We ran DD-PBE0 on HSE06 geometries on Ni on Ti's site in anatase TiO2 (space group I41/amd) (charge +1, spin 1/2, about Cs symmetry) (remark: a lower, rearranged state exists) and found that its net spin on all the Ni atoms is 0.00 electrons, its net spin on all the O atoms is 1.03 electrons and its net spin on all the Ti atoms is -0.03 electrons.
When a Se substitutional complexed with an interstitial Ni atom in diamond cubic silicon (space group Fd3̄m) (charge +1, spin 1/2, about Cs symmetry) is calculated with r2SCAN on HSE06 geometries (remark: probably depends on the cell's size), the net spin on all the Ni atoms is 0.07 electrons, the net spin on all the Se atoms is 0.04 electrons and the net spin on all the Si atoms is 0.88 electrons.